Calculated properties

At the r²SCAN+rVV10 level, the reaction AlMe3 → AlMe2* + Me* (AlMe3 = trimethylaluminium) at a full inhibitor layer of aniline (bound by aniline → C6H6N* + ½ H2; 2.0 per nm²) on W (110), bare (1.48 nm² surface unit cell) (remark: not checked against measurements) shows a reaction energy (from the separated reactants to the adsorbed products) of -1.81 eV. According to LC-ωPBE-D3(BJ)/SMD//B3LYP-D4, hydrolytic cleavage of the indium–phosphorus bond of the InP model compound In(OH)2(H2O)-PH2 by H2O in an aqueous medium (neat H₂O, hydrolytic route, 4 added explicit H₂O) (remark: this method missed its lab check; rough, as its top isn't a saddle; the metal has fewer neighbors than in many solids, so may react far more easily than its film; the metal may hold too few waters; ωB97M-V's barriers on metals are below measured ones) has a Gibbs energy barrier at 25 °C (largest rise from the reactants or any minimum reached first) of 103.6 kJ/mol and a log10 of the Eyring rate per bond in s⁻¹ (25 °C, in pure water) of -5.4. According to rev-vdW-DF2, the band of the bend of OH bonded to three Ru (2 modes per cell) at the reacting site after the step H2O → OH* + H* (H2O dissociates at a bond to H) on Ru(0001) with no preadsorbed species (1.0 nm² supercell) (remark: not checked against measurements; the product may have lower forms) has an infrared intensity (per cell, field normal to the surface) of 0.0 km/mol. At the rev-vdW-DF2 level, the band of the bend of OH bonded to In and Zn (mixed with the bend of OH bonded to two Zn; the lower in wavenumber of 2 such; one mode per cell) on amorphous InGaZnO4 slab bearing 6.9 OH per square nanometer of surface (1.2 nm² supercell) (remark: such values missed their lab check in r2SCAN+rVV10; one small patch, and a learned potential made the glass) shows a harmonic wavenumber of 676 cm-1. At the transition-state theory on optB88-vdW//r²SCAN+rVV10 level, triethylaluminium adsorbed on a full inhibitor layer of aniline (bound by aniline → C6H6N* + ½ H2; 2.6 per nm²), less one molecule per cell, on bare Mo(110) (1.54 nm² cell) (remark: not checked against measurements; with estimated vibrations) shows a Arrhenius activation energy of molecular desorption (250 °C) of 1.94 eV, a log10 of the rate constant of molecular desorption in s⁻¹ (150 °C) of -3.2, a log10 of the rate constant of molecular desorption in s⁻¹ (250 °C) of 1.2 and a log10 of the rate constant of molecular desorption in s⁻¹ (350 °C) of 4.2. At the r²SCAN level, the Li(i)–Al(Si) pair in quartz (O2Si) (space group P3221, #154) (charge 0, C2 symmetry, atom: the defect's Al, with 4 O and 1 Li as neighbours) shows an on-site force constant (stiffest axis, with all other atoms held) of 39.1 eV/Å², an on-site force constant (middle axis, with all other atoms held) of 33.4 eV/Å² and an on-site force constant (softest axis, with all other atoms held) of 21.9 eV/Å². At the B2GP-PLYP-D3(BJ)//ωB97X-D3(BJ) level, the gas-phase dissociative ionization e⁻ + MoCpMe(CO) → MoCp(CO)⁺ + CH3 + 2 e⁻ (remark: not checked against measurements; a ground state's spin is unsure) shows a thermochemical threshold energy at 0 K of 8.79 eV. According to HSE06-D3(BJ)//r²SCAN+rVV10, MoCl5 adsorbed on a full inhibitor layer of acetylacetone (enol) (bound by Hacac + OH* → C5H7O2* + H2O; 2.0 per nm²), less one molecule per cell, on amorphous TiO2 surface bearing 4.1 OH groups per nm² (1.46 nm² surface unit cell) (remark: not checked against measurements; one patch of a glass that a learned potential made) has a molecular adsorption energy (negative if bound) of -1.37 eV. According to PBE0-D3(BJ)//ωB97X-D3(BJ), the gas-phase ion-pair formation e⁻ + disilazane → NSi2H6⁺ (rearranged) + H⁻ + e⁻ (remark: not checked against measurements) has a thermochemical threshold energy at 0 K of 9.79 eV. At the HISS level, near-interfacial H_i defect in an a-HfO2/a-Al2O3 stack (site in a-HfO2 at 2.3 Å from interface no. 2, bound to 1 O in the +1 state and to 2 Hf in the -1 state, Fermi energy at the a-HfO2 valence band edge, vs. H2 molecules) (remark: one site in one model; not checked against measurements) shows a formation energy (charge +1) of -4.14 eV. According to PBEsol ΔSCF on r²SCAN+rVV10 geometries, a surface Ti atom (bonded to H and 8 Si, and to Si of the adsorbate; 0.1 Å above the adsorbate-free surface's top heavy atom; one of 3 alike) beside intact adsorbed Si2H6 on clean C54-TiSi2(001) slab (areal coverage of 0.64 per square nanometer) (remark: its lab check passed, but had no case like this; the thin slab distorts; the surface is metastable, as it has a lower form; partly dissociated, with a bond stretched by over 18%; its calibration, in a metal, may not carry over; at best metastable, as a reacted form is lower) has a core-level Ti 2p3/2 binding energy (from the Fermi level, calibrated to one measured line) of 453.84 eV. According to B3LYP-D4/C-PCM, the third transition state in the aqueous cleavage of the Si-H bond of SiH(GeH3)2-H (a cluster model of SiGe) by OH⁻ (3 further explicit waters, etchant at 1 mol/L, associative path; at this point: H transfer) has a Si-H distance (bond to the leaving group) of 3.415 Å and a magnitude of the imaginary frequency of 1055 cm-1. According to r²SCAN+rVV10, one strontium atom on a suspended hexagonal BN single layer with a four-atom nanopore centred on a missing B site, its three neighbours also missing (in its adsorbed configuration) has a Bader charge of Sr of 1.42 e, a Hirshfeld moment of Sr of 0.36 μB, a net spin moment of 2 μB and a shortest Sr-B distance of 2.76 Å. At the RPBE level, interstitial H at the metastable form of the coincidence interface of RuAl(110) with O-terminated α-quartz SiO2(0001) (Γ = 1/1.26 atoms/nm², 10:6 interface supercell, twisted by 0°, SiO2 lattice strained 1.1% and -1%) (remark: the same calculation in r2SCAN missed its lab check; an idealized interface, with no sites tried inside the SiO2; the partner has distorted; the clean interface may be only metastable; the host has moments that may be an artifact; the interface was relaxed in a higher electronic state; the conductor would break within itself first; the fracture surfaces are metastable; the bare oxygen-rich face may have a lower form) shows a Rice-Wang change in the work of separation per solute atom (negative if embrittling) (solute on the RuAl fracture surface) of 0.11 eV. At the r²SCAN+rVV10 level, an N atom (bonded to 2 H and C, and to Al of the surface) of intact adsorbed aniline on pristine (0001) facet of α-phase Al2O3 (areal coverage of 0.73 per square nanometer) shows a bond length N-H of 1.02 Å, a bond length N-C of 1.44 Å, a bond length N-Al (to the surface) of 2.03 Å and a height above the adsorbate-free surface's top heavy atom of 2.3 Å. At the transition-state theory on HSE06-D3(BJ)//r²SCAN+rVV10 level, the reaction SiCl2(g) + Cl* → SiCl3* (insertion in a surface bond) at a surface Si atom on chlorine-passivated silicon (001) 2×1 surface at +1.5% strain parallel to the surface (surface cell area 2.44 nm²) (remark: not checked against measurements) shows a log10 of the rate constant of crossing the barrier in s⁻¹ (from the adsorbed state, 800 °C) of 10.1 and a log10 of the rate constant of crossing the barrier in s⁻¹ (from the adsorbed state, 1000 °C) of 10.4. According to HSE06 on r²SCAN geometries, an O atom (bonded to 2 In, 1 Ga and 1 Zn; 2.28 Å from the defect) at an O vacancy (charge 0; the missing O was bonded to 2 In and 2 Ga; nearest metals Ga at 1.5 Å, Ga at 1.9 Å, In at 2.4 Å, In at 2.5 Å and Zn at 3.5 Å) in amorphous In-Ga-Zn oxide (In:Ga:Zn = 4:2:3) (remark: such values missed their lab check; a learned potential made the glass; it may ionize in a larger cell) has a quadrupole coupling C_Q of ¹⁷O of 2.12 MHz. According to r²SCAN, V_O near the a-ZrO2/a-Al2O3 interface (at a depth of 2.0 Å in amorphous Al2O3 from interface 2, with 3 Al and 1 Zr nearest neighbors) (remark: one site in one model; includes a wider rearrangement of the stack; not converged with the cell's size; a lower structure may be missing; the same calculation in HSE06 missed its lab check) has a transition level above valence band of amorphous ZrO2 (+2/0) of 3.28 eV. At the r²SCAN+rVV10 level, a free-standing (101) film of 16 cation layers cut from polar orthorhombic (Pca21) ZrO2 (polar axis c, bare, faces named by its polarization as cut) (remark: not checked against measurements; the film left that phase as it relaxed, and what it became depends on the search) shows a mean bond length of O bound to 2 cations (at the polarization's positive face) of 2.03 Å, a mean Bader charge of O bound to 2 cations (at the polarization's positive face) of -1.26 e, a mean bond length of O bound to 3 cations (at the polarization's positive face) of 2.12 Å and a mean Bader charge of O bound to 3 cations (at the polarization's positive face) of -1.32 e. According to scalar-relativistic CCSD(T), the titanium–yttrium neutral-atom pair in isolation (lowest state found, head-on (180° c.m. scattering), c.m. energies) (remark: not checked against measurements; less sure, as one determinant describes the pair poorly) has a distance of closest approach (at 1 eV) of 1.936 Å and a distance of closest approach (at 3 eV) of 1.758 Å. At the ωB97M-V//ωB97X-D3(BJ) level, the gas-phase ion-pair formation e⁻ + SiMe3(OtBu) → SiMe2(OtBu)⁺ + CH3⁻ + e⁻ (remark: not checked against measurements) shows a thermochemical threshold energy at 0 K of 9.58 eV. At the LDA on r²SCAN+rVV10 geometries level, carbon substituting for nitrogen at the 180-degree domain wall on (21-30) in wurtzite AlN (charge state -1, one defect per 82 Å² of an IDB* kinked every 2½ cells, wall step displacing the kinks, +2% biaxial strain perpendicular to the polarization) (remark: not checked against measurements) shows a barrier for the same area of wall without the defect of 0.779 eV. At the one-shot HSE06 on r²SCAN+rVV10 orbitals and geometries level, a freestanding (011)-oriented monoclinic Hf0.5Zr0.5O2 (P21/c) thin film with a thickness of 3 cation layers (alternately stacked hafnium and zirconium planes, uncoated) (remark: not checked against measurements; the k-mesh can miss a band edge) shows an electron affinity (from the bulk band edge, face with the higher vacuum level) of 2.47 eV and an electron affinity (from the bulk band edge, face with the lower vacuum level) of 1.73 eV. At the r²SCAN on r²SCAN+rVV10 geometries level, one Ar atom in sp²-hybridized amorphous BN (at the migration bottleneck of one model cell, inside a ring containing 8 B and 8 N, centre 2.03 Å from the nearest atom of the guest-free glass, minimum guest–host distance 2.45 Å (Ar–B)) (remark: not checked against measurements; the glass is a bond-switching model) shows a barrier to permeation (highest point of the easiest path through the glass, relative to the free gas) of 2.26 eV and a barrier to diffusion (highest point of the easiest path through the glass, relative to the lowest site) of 1.91 eV. At the ωB97M-V//ωB97X-D3(BJ) level, the gas-phase reaction e + MoHCl3 → MoCl3 + H⁺ + 2e (remark: not checked against measurements) shows a thermochemical threshold energy at 0 K of 15.81 eV. At the RPBE//r²SCAN+rVV10 level, initially bare AlN(10-10) with 4.3 N per nm² removed and 3 F put in place of each (surface unit cell of 0.93 nm²) (remark: a rebuilt layer, which a real surface needn't reach) shows a shift of the vacuum level from the unmodified surface (against the potential deep in the slab) of 2.11 eV. According to LAK ΔSCF on r²SCAN geometries, an In atom (with a share of the trapped electrons; neighbours O at 2.15, 2.18, 2.19, 2.22 and 2.33 Å; nearest metal Ga at 3.06 Å; 2.11 Å from the defect) at an O vacancy (charge 0; the missing O was bonded to 2 In and 2 Zn; nearest metals Zn at 1.6 Å, Zn at 1.9 Å, In at 2.1 Å, In at 2.5 Å and Ga at 3.4 Å) in a-InGaZnO (In:Ga:Zn = 2:1:1) (remark: not checked against measurements; a learned potential made the glass) has a core-level In 3d binding-energy shift (relative to its element's mean in the defect-free film) of -0.22 eV. At the GGA-PBEsol level, S_Al substitutional defect at the coincidence-site interface of Al3Sc(111) and N-terminated WC-structured TaN(0001) (Γ = 1/0.87 atoms/nm², 1:4 interface supercell, twisted by 0°, TaN lattice strained -1.6% and -1.6%) (remark: the same calculation in r2SCAN missed its lab check; an idealized interface, with no sites tried inside the TaN; the fracture surfaces are metastable; the conductor would break within itself first) shows a Rice-Wang change in the work of separation per solute atom (negative if embrittling) (solute on the Al3Sc fracture surface) of -1.24 eV. At the ωB97M-V/C-PCM//B3LYP-D4 level, the aqueous reaction Si(NHSiH3)3-NH2 + H2PO4⁻ (Si–N scission, SiN_x cluster model) (associative pathway, 3 additional explicit waters, etchant concentration 1 mol/L) (remark: this method missed its lab check) shows a Gibbs energy of the reactant complex relative to the separated reactants (25 °C) of 25.8 kJ/mol, a Gibbs energy of the first transition state relative to the separated reactants (Si-O forms, 25 °C) of 43.6 kJ/mol, a Gibbs energy of the intermediate relative to the separated reactants (adduct, 25 °C) of 2.7 kJ/mol, a Gibbs energy of the second transition state relative to the separated reactants (Si-N breaks, 25 °C) of -1.1 kJ/mol and a Gibbs energy of the product complex relative to the separated reactants (25 °C) of -43.9 kJ/mol. At the r²SCAN+rVV10//rev-vdW-DF2 level, breakdown of RhCl(CO)2* into RhCl(CO)* and CO* on an Rh(111) surface carrying a preadsorbed H layer of 6.0 atoms per nm² (1.01 nm² surface supercell) (remark: the same calculation in rev-vdW-DF2 missed its lab check on clean surfaces' barriers; the saddle has no imaginary mode on a rigid slab; the saddle is mainly another motion than the bond's breaking; the slab's lower magnetic state isn't used) shows an activation barrier from the adsorbed reactant of 0.15 eV, an energy of the transition state relative to the gas-phase reactant of -3.75 eV and an energy of the transition state less that on the clean surface, both relative to the gas of 0.07 eV. According to r²SCAN-D4/SMD//B3LYP-D4, the aqueous cleavage of the Si-O bond of SiF-O at a corner of the cage Si4O6, whose other corners bear H (a cluster model of SiO2) by HF with H3O⁺ (3 more waters included explicitly, 1 mol dm⁻³ etchant with its components already associated, proceeds associatively) (remark: this method missed its lab check) has a Gibbs energy barrier at 25 °C (largest rise from the reactants or any minimum reached first) of 43.2 kJ/mol and a log10 of the Eyring rate per bond in s⁻¹ (25 °C, 1 mol/L of preassociated etchant) of 5.2. According to r²SCAN, an O atom (bonded to 1 Ga and 3 Zn; 3.78 Å from the defect) at interstitial H (charge -1; as H on metal; nearest metals Zn at 1.7 Å, Ga at 1.8 Å, In at 2.6 Å, Ga at 3.2 Å and Zn at 3.2 Å) in amorphous In-Ga-Zn oxide (In:Ga:Zn = 3:1:2) (remark: such values missed their lab check; a learned potential made the glass; usually not the lowest form at this charge) has a quadrupole coupling C_Q of ¹⁷O of -0.80 MHz and a field-gradient asymmetry η of 0.46.